Compound; Space group; Case; Theory; Remark; Substitutional energy [eV]
hexagonal AlZnMg₆; No. 187; Hg(Al) center, 1 in 6; optPBE-vdW; doubtful: it includes the strain energy of another functional's geometry; -0.47